orthorhombic Ca3Cu2O5 in No. 71
functional: r2SCAN+U
net spin moment: 0.0 μB/atom

CsBC5 in P-6m2
functional: HSE
formation energy per atom: -0.1 eV atom⁻¹